Relaxed structures from a DFT study of interstitial Na at the C core of the 90° Shockley partial in SiC (F-43m)

They can include metastable forms and reference structures, such as a clean host or a free molecule. Learned potentials proposed many of the starting structures, and made any amorphous part.

The defect in the dipole's cell (C288NaSi288, net moment 1 μB), relaxed in r2SCAN:
577
Lattice="15.0888 -15.1411 0.0158 16.9147 15.1411 -0.0209 0 0 12.3218" pbc="T T T"
Si 17.468 -12.287 0.011
Si 13.849 -9.778 0.009
C 8.448 -7.875 0.013
C 13.827 -7.885 0.007
C 19.14 -7.874 0.005
Si 15.609 -7.26 0.008
Si 20.911 -7.259 0.005
C 15.634 -5.372 0.009
C 20.928 -5.389 0.011
Si 22.704 -4.79 0.025
Si 6.602 -4.694 0.009
Si 12.088 -4.716 0.003
Si 17.418 -4.748 0.009
C 17.499 -2.862 0.013
C 22.753 -2.907 0.029
C 27.872 -2.927 0.009
C 6.527 -2.804 0.005
C 12.185 -2.826 0.003
Si 19.283 -2.252 0.01
Si 2.883 -2.197 0.009
Si 14.018 -2.202 0.008
C 19.435 -0.358 0.027
C 2.628 -0.31 0.031
C 14.269 -0.319 0.009
Si 21.219 0.205 0.033
Si 0.827 0.319 0.003
Si 16.06 0.316 0.003
Si 6.055 0.361 0.016
C 21.653 2.143 0.004
C 16.269 2.204 0.005
C 27.305 2.161 0.007
C 11.07 2.345 -0.005
Si 18.069 2.836 0.005
Si 29.073 2.833 -0.006
Si 12.822 2.897 0.003
C 18.154 4.728 0.003
C 23.557 4.708 0.027
C 12.869 4.762 0.007
Si 25.372 5.345 -0.001
Si 14.631 5.375 0.004
Si 19.949 5.354 0.007
C 9.345 7.243 -0.003
C 14.641 7.252 0.004
C 19.969 7.251 0.001
Si 11.109 7.853 0.017
Si 16.405 7.885 -0.002
Si 21.757 7.89 0.004
C 11.091 9.716 0.042
C 16.371 9.771 -0.008
C 21.734 9.789 -0.006
Si 12.84 10.349 0.004
Si 18.134 10.407 -0.01
C 18.041 12.295 -0.018
Si 14.496 12.902 -0.016
Si 24.528 -2.321 0.142
Si 10.906 0.5 0.14
Si 23.594 2.816 0.103
C 25.079 -0.493 0.559
Si 8.809 0.506 1.168
C 26.614 -0.493 1.307
C 9.406 -2.734 1.45
C 13.075 -12.935 1.547
C 14.749 -10.406 1.548
C 20.037 -10.369 1.532
Si 11.143 -9.803 1.549
Si 16.515 -9.773 1.548
C 11.134 -7.887 1.545
C 16.495 -7.887 1.547
C 21.781 -7.885 1.541
Si 12.933 -7.255 1.548
Si 18.265 -7.255 1.546
C 12.961 -5.355 1.55
C 18.289 -5.375 1.547
C 7.551 -5.297 1.546
Si 20.065 -4.762 1.55
Si 9.367 -4.661 1.508
C 20.136 -2.879 1.547
Si 26.975 -2.332 1.544
Si 11.329 -2.154 1.53
C 22.124 -0.396 1.511
Si 30.215 0.311 1.519
C 3.269 2.227 1.533
C 13.642 2.216 1.545
C 18.938 2.197 1.548
C 8.449 2.319 1.468
Si 26.294 2.728 1.546
Si 15.419 2.846 1.547
Si 4.989 2.903 1.517
Si 10.2 2.947 1.526
C 15.496 4.733 1.544
C 20.845 4.712 1.548
C 26.253 4.668 1.533
C 10.222 4.795 1.54
Si 6.702 5.401 1.51
Si 11.992 5.38 1.545
Si 17.275 5.365 1.543
C 17.294 7.256 1.54
C 22.668 7.257 1.548
Si 13.754 7.869 1.546
Si 19.073 7.889 1.54
C 13.725 9.743 1.546
C 19.046 9.785 1.533
Si 15.473 10.39 1.534
Si 20.824 10.431 1.533
C 15.389 12.274 1.523
Si 17.125 12.927 1.523
C 16.918 14.818 1.523
Si 14.832 -12.295 1.55
Si 23.552 -7.295 1.551
Si 7.548 -7.228 1.557
C 23.547 -5.448 1.56
Si 25.297 -4.836 1.617
Si 14.764 -4.735 1.551
C 3.831 -2.814 1.553
C 14.858 -2.843 1.557
Si 21.914 -2.289 1.559
Si 16.666 -2.213 1.555
Si 5.614 -2.145 1.567
C 5.345 -0.258 1.613
C 11.743 -0.303 1.593
C 16.862 -0.323 1.562
Si 3.491 0.342 1.563
Si 13.483 0.325 1.566
Si 18.655 0.309 1.562
Si 20.779 2.808 1.552
Si 22.652 5.339 1.572
C 11.994 7.242 1.554
C 25.267 -2.989 1.696
C 24.397 2.111 1.655
Si 23.905 0.23 1.821
C 9.085 -0.279 2.893
Si 27.426 0.263 2.947
Si 8.597 -2.105 3.022
C 29.302 -0.338 3.004
Si 21.324 0.262 3.047
Si 7.581 2.948 3.017
C 7.584 4.801 3.045
Si 14.478 12.913 3.049
C 15.729 -12.928 3.088
Si 17.476 -12.287 3.092
C 12.06 -10.422 3.085
C 17.404 -10.403 3.087
Si 13.844 -9.783 3.086
Si 19.157 -9.761 3.082
C 8.444 -7.885 3.092
C 13.827 -7.888 3.086
C 19.136 -7.89 3.085
Si 15.612 -7.258 3.087
Si 20.9 -7.276 3.083
Si 10.239 -7.232 3.082
C 15.644 -5.369 3.087
C 20.906 -5.42 3.089
C 10.255 -5.305 3.071
Si 22.673 -4.851 3.094
Si 12.077 -4.706 3.089
Si 17.43 -4.739 3.088
Si 6.653 -4.637 3.092
C 22.676 -3.025 3.092
C 17.525 -2.852 3.088
C 27.86 -2.907 3.09
C 12.153 -2.808 3.101
C 6.648 -2.671 3.091
Si 2.876 -2.199 3.087
Si 14.007 -2.195 3.1
Si 19.316 -2.23 3.088
C 2.639 -0.309 3.088
C 14.263 -0.31 3.127
C 19.52 -0.339 3.078
Si 0.843 0.322 3.072
Si 10.854 0.346 3.094
Si 16.06 0.322 3.111
C 11.012 2.236 3.062
C 16.272 2.21 3.09
C 21.654 2.153 3.104
C 27.261 2.163 3.056
C 5.827 2.351 3.069
Si 18.073 2.844 3.088
Si 29.049 2.819 3.056
Si 12.786 2.853 3.079
C 12.848 4.732 3.084
C 18.157 4.736 3.084
C 23.548 4.681 3.122
Si 25.357 5.328 3.081
Si 9.347 5.399 3.075
Si 14.62 5.36 3.084
Si 19.954 5.36 3.087
C 14.634 7.24 3.084
C 9.344 7.251 3.084
C 19.979 7.264 3.08
Si 11.112 7.846 3.099
Si 16.4 7.879 3.08
Si 21.772 7.908 3.083
C 11.098 9.699 3.121
C 16.369 9.765 3.074
C 21.765 9.83 3.073
Si 12.835 10.355 3.087
Si 18.131 10.404 3.072
C 18.038 12.292 3.063
Si 24.359 -2.351 3.249
Si 6.019 0.502 3.216
Si 23.536 2.754 3.184
C 23.848 -0.513 3.695
Si 8.107 0.511 4.253
C 22.309 -0.506 4.415
C 26.757 -0.381 4.519
C 13.053 -12.94 4.617
Si 14.822 -12.302 4.625
C 14.744 -10.411 4.627
C 20.036 -10.364 4.632
Si 11.158 -9.781 4.625
Si 16.512 -9.775 4.627
C 11.144 -7.874 4.621
C 16.493 -7.889 4.627
C 21.783 -7.881 4.624
Si 18.264 -7.256 4.625
Si 23.552 -7.284 4.639
Si 7.546 -7.232 4.633
Si 12.939 -7.249 4.625
C 12.971 -5.354 4.623
C 18.289 -5.377 4.628
C 23.55 -5.431 4.646
C 7.55 -5.302 4.631
Si 20.064 -4.769 4.628
Si 9.363 -4.665 4.622
Si 14.774 -4.732 4.627
C 20.136 -2.894 4.629
C 3.814 -2.833 4.622
C 14.877 -2.844 4.629
C 9.398 -2.737 4.62
Si 21.911 -2.334 4.617
Si 26.97 -2.276 4.616
Si 16.689 -2.208 4.63
Si 5.58 -2.146 4.628
C 16.918 -0.321 4.633
Si 3.43 0.334 4.646
Si 18.724 0.311 4.621
Si 30.171 0.307 4.565
C 3.263 2.228 4.622
C 13.627 2.22 4.626
C 18.942 2.203 4.626
C 8.44 2.32 4.552
Si 15.414 2.848 4.625
Si 20.772 2.816 4.629
Si 26.351 2.806 4.626
Si 4.985 2.91 4.621
Si 10.194 2.902 4.601
C 15.492 4.734 4.625
C 20.84 4.718 4.629
C 26.287 4.711 4.615
C 10.218 4.767 4.611
Si 22.648 5.343 4.642
Si 6.704 5.401 4.596
Si 11.986 5.369 4.626
Si 17.273 5.365 4.624
C 11.992 7.232 4.634
C 17.293 7.254 4.621
C 22.666 7.26 4.626
Si 13.752 7.864 4.624
Si 19.072 7.885 4.62
C 13.725 9.737 4.62
C 19.043 9.778 4.612
Si 15.47 10.393 4.611
Si 20.818 10.422 4.611
C 15.382 12.282 4.595
Si 17.121 12.929 4.598
C 16.905 14.822 4.581
Si 25.308 -4.829 4.675
C 25.285 -2.977 4.718
Si 11.285 -2.156 4.654
C 5.171 -0.284 4.682
C 11.555 -0.27 4.7
Si 13.41 0.339 4.656
C 24.566 2.141 4.721
Si 25.007 0.252 4.91
C 7.828 -0.285 5.961
C 10.271 -5.329 6.15
Si 8.319 -2.138 6.094
C 19.621 -0.341 6.115
C 29.378 -0.341 6.116
Si 21.513 0.253 6.068
Si 27.583 0.258 6.06
C 21.693 2.155 6.142
C 5.878 2.255 6.145
Si 29.058 2.828 6.146
Si 7.591 2.935 6.104
C 7.583 4.79 6.13
C 18.041 12.296 6.142
Si 14.482 12.904 6.134
C 15.721 -12.928 6.167
Si 17.468 -12.286 6.171
C 12.064 -10.415 6.166
C 17.403 -10.398 6.168
Si 13.846 -9.779 6.168
Si 19.155 -9.743 6.164
C 8.447 -7.88 6.173
C 13.829 -7.884 6.167
C 19.142 -7.87 6.166
Si 15.613 -7.255 6.168
Si 20.912 -7.254 6.165
Si 10.245 -7.24 6.162
C 15.646 -5.365 6.169
C 20.932 -5.382 6.171
Si 22.706 -4.786 6.186
Si 6.602 -4.694 6.169
Si 12.088 -4.716 6.163
Si 17.434 -4.736 6.169
C 22.759 -2.903 6.187
C 27.859 -2.921 6.152
C 6.527 -2.804 6.166
C 12.186 -2.825 6.163
C 17.535 -2.847 6.169
Si 2.882 -2.196 6.169
Si 14.022 -2.2 6.166
Si 19.337 -2.225 6.164
C 2.628 -0.31 6.191
C 14.271 -0.316 6.166
Si 0.826 0.32 6.16
Si 16.065 0.321 6.155
Si 6.056 0.361 6.178
C 16.27 2.21 6.164
C 27.284 2.157 6.151
C 11.068 2.346 6.157
Si 18.074 2.842 6.162
Si 23.552 2.761 6.202
Si 12.82 2.899 6.165
C 18.154 4.732 6.165
C 23.554 4.688 6.177
C 12.868 4.764 6.168
Si 25.36 5.334 6.158
Si 9.347 5.388 6.15
Si 14.63 5.377 6.166
Si 19.951 5.352 6.167
C 9.344 7.242 6.16
C 14.64 7.253 6.165
C 19.97 7.251 6.163
Si 11.11 7.847 6.175
Si 16.404 7.886 6.16
Si 21.757 7.891 6.162
C 11.091 9.705 6.195
C 16.37 9.771 6.153
C 21.733 9.791 6.154
Si 12.835 10.351 6.157
Si 18.133 10.407 6.151
Si 24.536 -2.329 6.311
Si 10.903 0.502 6.303
C 25.072 -0.5 6.689
Si 8.809 0.507 7.331
C 26.613 -0.499 7.446
C 9.407 -2.733 7.61
C 8.448 2.32 7.63
C 13.069 -12.936 7.698
Si 14.828 -12.296 7.706
C 14.748 -10.407 7.707
C 20.037 -10.367 7.692
Si 11.145 -9.801 7.708
Si 16.515 -9.772 7.708
C 11.136 -7.885 7.705
C 16.497 -7.886 7.708
C 21.781 -7.882 7.701
Si 12.935 -7.254 7.708
Si 18.268 -7.252 7.708
Si 23.55 -7.289 7.715
Si 7.549 -7.226 7.714
C 12.965 -5.354 7.709
C 18.295 -5.371 7.71
C 23.546 -5.44 7.725
C 7.552 -5.296 7.706
Si 20.073 -4.753 7.713
Si 9.368 -4.66 7.668
Si 14.769 -4.733 7.709
C 20.154 -2.87 7.712
C 3.831 -2.814 7.714
C 14.866 -2.84 7.711
Si 21.939 -2.271 7.725
Si 26.974 -2.336 7.696
Si 11.331 -2.152 7.689
Si 16.68 -2.21 7.703
Si 5.614 -2.144 7.728
C 22.182 -0.385 7.672
C 16.897 -0.322 7.685
Si 3.49 0.343 7.723
Si 13.484 0.327 7.722
Si 18.713 0.305 7.652
Si 30.198 0.309 7.659
C 3.268 2.228 7.693
C 13.642 2.218 7.705
C 18.954 2.194 7.694
Si 26.294 2.73 7.695
Si 15.419 2.848 7.706
Si 20.797 2.795 7.699
Si 4.989 2.904 7.677
Si 10.199 2.947 7.688
C 15.496 4.734 7.706
C 20.852 4.705 7.706
C 26.258 4.672 7.692
C 10.222 4.795 7.702
Si 22.655 5.345 7.71
Si 6.702 5.403 7.67
Si 11.991 5.38 7.707
Si 17.275 5.365 7.705
C 11.993 7.242 7.716
C 17.294 7.256 7.702
C 22.669 7.26 7.703
Si 13.752 7.87 7.706
Si 19.074 7.889 7.7
C 13.722 9.745 7.702
C 19.046 9.785 7.694
Si 15.47 10.392 7.692
Si 20.824 10.431 7.693
C 15.384 12.277 7.676
Si 17.121 12.928 7.678
C 16.907 14.819 7.672
Si 25.303 -4.847 7.77
C 25.284 -3.02 7.838
C 5.344 -0.258 7.774
C 11.744 -0.302 7.752
C 24.41 2.127 7.772
Si 23.992 0.233 7.984
C 9.086 -0.278 9.055
Si 27.445 0.254 9.102
C 15.726 -12.928 9.246
C 12.064 -10.422 9.245
C 17.403 -10.403 9.248
Si 13.845 -9.784 9.246
Si 19.158 -9.76 9.243
C 13.828 -7.889 9.246
C 19.139 -7.888 9.246
Si 15.611 -7.26 9.247
Si 20.904 -7.269 9.244
Si 10.246 -7.224 9.242
C 15.64 -5.372 9.247
C 10.258 -5.3 9.23
Si 12.08 -4.704 9.248
Si 17.424 -4.746 9.248
C 17.512 -2.86 9.246
C 27.867 -2.909 9.247
Si 2.874 -2.199 9.247
Si 19.299 -2.247 9.247
Si 8.598 -2.104 9.182
C 19.455 -0.353 9.203
C 2.635 -0.309 9.246
C 29.318 -0.338 9.157
Si 21.249 0.206 9.17
Si 0.837 0.321 9.227
Si 16.075 0.318 9.248
C 11.013 2.236 9.223
C 16.277 2.206 9.243
C 27.268 2.161 9.211
C 5.826 2.352 9.23
Si 18.079 2.834 9.238
Si 29.054 2.816 9.212
Si 7.58 2.949 9.178
Si 12.787 2.853 9.24
C 12.848 4.733 9.246
C 18.161 4.729 9.242
C 7.584 4.803 9.205
Si 25.379 5.349 9.239
Si 9.346 5.401 9.236
Si 14.62 5.361 9.245
Si 19.958 5.356 9.242
C 14.633 7.241 9.245
C 9.343 7.254 9.245
C 19.98 7.262 9.239
Si 16.4 7.88 9.241
Si 21.773 7.908 9.241
C 16.366 9.767 9.234
C 21.765 9.829 9.233
Si 12.836 10.354 9.246
Si 18.13 10.404 9.231
C 18.035 12.293 9.221
Si 14.483 12.913 9.206
Si 17.474 -12.287 9.252
C 8.451 -7.873 9.253
C 20.912 -5.41 9.253
Si 22.681 -4.819 9.26
Si 6.654 -4.636 9.252
C 22.702 -2.977 9.27
C 12.156 -2.806 9.258
C 6.648 -2.67 9.251
Si 14.011 -2.194 9.254
C 14.273 -0.311 9.275
Si 10.856 0.346 9.254
C 21.663 2.147 9.264
Si 23.597 2.845 9.27
C 23.562 4.724 9.272
Si 11.112 7.848 9.262
C 11.099 9.699 9.283
Si 24.425 -2.318 9.385
Si 6.018 0.502 9.376
C 24.331 -0.505 9.612
Si 8.107 0.512 10.413
C 26.919 -0.4 10.734
Si 30.178 0.304 10.727
C 8.44 2.321 10.712
C 16.91 14.822 10.742
C 13.054 -12.942 10.779
Si 14.822 -12.304 10.786
C 14.743 -10.413 10.788
C 20.036 -10.364 10.792
Si 11.172 -9.768 10.786
Si 16.51 -9.779 10.788
C 11.15 -7.865 10.782
C 16.488 -7.896 10.788
C 21.784 -7.879 10.785
Si 18.256 -7.267 10.787
Si 23.553 -7.278 10.799
Si 7.548 -7.227 10.794
Si 12.942 -7.246 10.785
C 12.969 -5.352 10.784
C 18.27 -5.397 10.79
C 23.553 -5.422 10.807
C 7.551 -5.3 10.792
Si 20.04 -4.793 10.792
Si 25.312 -4.818 10.839
Si 9.365 -4.662 10.783
Si 14.769 -4.734 10.787
C 20.084 -2.943 10.798
C 3.813 -2.833 10.782
C 14.868 -2.847 10.788
C 9.399 -2.736 10.78
Si 21.857 -2.365 10.798
Si 27.006 -2.29 10.791
Si 11.288 -2.155 10.814
Si 16.674 -2.215 10.787
Si 5.579 -2.146 10.788
C 21.691 -0.591 10.763
C 5.169 -0.284 10.842
C 16.892 -0.328 10.787
Si 3.427 0.334 10.805
Si 13.42 0.337 10.812
Si 18.68 0.3 10.775
Na 22.964 0.979 10.809
C 3.261 2.227 10.782
C 13.631 2.218 10.785
C 18.936 2.191 10.785
Si 15.418 2.842 10.782
Si 20.755 2.821 10.79
Si 26.405 2.836 10.791
Si 4.984 2.91 10.781
Si 10.195 2.902 10.761
C 15.494 4.73 10.784
C 20.843 4.719 10.789
C 26.307 4.735 10.777
C 10.218 4.767 10.771
Si 6.704 5.402 10.756
Si 11.986 5.37 10.788
Si 17.276 5.361 10.782
Si 22.648 5.351 10.804
C 11.992 7.235 10.798
C 17.293 7.251 10.78
C 22.667 7.262 10.787
Si 13.752 7.865 10.786
Si 19.072 7.884 10.779
C 13.725 9.739 10.783
C 19.042 9.777 10.772
Si 15.47 10.393 10.773
Si 20.818 10.421 10.772
C 15.383 12.283 10.758
Si 17.123 12.929 10.759
C 25.305 -2.965 10.886
C 11.562 -0.271 10.858
C 24.656 2.212 10.892
Si 25.216 0.208 11.023
C 7.827 -0.285 12.121
C 15.72 -12.929 12.33
C 12.069 -10.412 12.33
C 17.402 -10.401 12.33
Si 19.154 -9.745 12.325
Si 10.248 -7.236 12.323
C 10.271 -5.327 12.311
Si 8.319 -2.138 12.254
C 29.422 -0.343 12.303
Si 27.649 0.265 12.271
C 5.878 2.255 12.305
Si 7.59 2.935 12.264
C 7.583 4.79 12.29
Si 9.348 5.388 12.31
